DFT results

At the RPBE + dilute-defect thermodynamics level, interstitial Al in Ni2Al3 (P-3m1) (remark: not checked against measurements) shows an effective energy of formation of the defect at low temperature, stoichiometric crystal of 0.67 eV. According to a mean-field microkinetic model on rev-vdW-DF2 (worse than guessing on published processes), thermal atomic layer deposition of WSi2 from WCl5 followed by Si2H6 on the Si-terminated (112) surface of tetragonal WSi2 (doses: 10 Pa for 2 s then 100 Pa for 10 s, with 5 s purges) (remark: this model missed its lab check; some by-products' volatility is assumed; saturation is unsure, as dense layers rebuild the surface; by-products leave only because the model's crowding weakens their binding; self-limited growth; the amount may depend on the film's assumed reach) has a net Si GPC at 300 °C of 5.2 atoms/nm², a net W GPC at 300 °C of 2.6 atoms/nm², a net Si GPC at 400 °C of 16 atoms/nm² and a net W GPC at 400 °C of 7.8 atoms/nm². At the r2SCAN+rVV10 level, the reaction GaCl(g) → GaCl* (adsorption of a growth species) on clean InN(0001) with a 2×2 In-adatom reconstruction (1.30 nm² cell) (remark: not checked against measurements; a bond of the slab itself opens; includes a rearrangement of the surface) shows an energy change on adsorption ΔE of -2.11 eV. At the r2SCAN level, silicon-terminated (10-11) surface of C40 NbSi2, flat and clean (cut with its top layer 0.67 Å above the next (Si) layer, primitive surface cell) shows a Δd12/d12 of 12.4 %. According to LAK + Boltzmann transport with a constant mean free path, WNi4 (I4/m) (r2SCAN structure) (remark: the same calculation in r2SCAN missed its lab check) has an apparent carrier density 1/(e·abs(⟨RH⟩)) at 295 K of 5.46 ×10²² cm⁻³ and a Hall mobility per nm of mean free path at 295 K of 0.923 cm²/Vs. At the LAK on r2SCAN geometries level, an O atom (neighbours Zn at 1.96 Å (which has 3 O), Zn at 1.96 Å (4 O), Zn at 1.98 Å (4 O), Zn at 2.14 Å (5 O); 3.2 Å from the defect) at an O vacancy holding one H (charge 0; as H on metal; the missing O was bonded to 1 In, 1 Ga and 2 Zn; nearest metals Zn at 1.7 Å, Zn at 1.9 Å, Ga at 2.2 Å, In at 2.3 Å and Zn at 2.8 Å) in amorphous oxide with a metal composition of In:Ga:Zn = 1:3:6 (remark: a learned potential made the glass; it may ionize in a larger cell; this form is never the stable one in HSE06) shows an integrated s spin density within the atom's PAW sphere of 0.008 electrons and a spin-up minus spin-down p occupancy of the atom's PAW sphere of 0.050 electrons. At the PBEsol ΔSCF on r2SCAN geometries level, an O atom (bonded to 4 Hf at 2.13 to 2.46 Å and 1 Ti at 2.30 Å; 2.2 Å into the monoclinic HfO2(010) from the electrode's outer plane) in a stack of monoclinic HfO2(010) between TiN(001) electrodes (remark: atoms' shifts narrowly missed their lab check; one small model of the interface; the stack has a lower, rebuilt form; the shift's zero is unsure by a few tenths of an eV) shows an oxygen 1s binding energy minus its average over the monoclinic HfO2(010) region 3 to 5.5 Å away from the metal of 0.54 eV, an initial-state contribution to the O 1s core-level shift relative to the mean line position 3 to 5.5 Å from the metal in monoclinic HfO2(010) of 0.96 eV and a screening-induced part of the O 1s BE shift (total minus initial-state) relative to the mean line 3 to 5.5 Å from the metal in monoclinic HfO2(010) of -0.42 eV. According to r2SCAN, an O atom (bonded to 4 In; 2.81 Å from the defect) at an O vacancy holding one H (charge -1; as H on metal; the missing O was bonded to 2 In and 2 Zn; nearest metals Zn at 1.8 Å, In at 2.0 Å, Zn at 2.3 Å, In at 2.7 Å and In at 3.7 Å) in amorphous oxide with a metal composition of In:Ga:Zn = 5:1:6 (remark: such values missed their lab check; a learned potential made the glass; it may ionize in a larger cell; metals trap two of the electrons, and in HSE06 such forms are almost never as stable as charge +1) has a nuclear quadrupole coupling constant C_Q of ¹⁷O of 4.44 MHz and a quadrupole asymmetry parameter η of 0.26.